Computed values

LiLuSTe (P3m1) | MACE-MPA-0 (machine-learned potential) | E_f: -1.5 eV per atom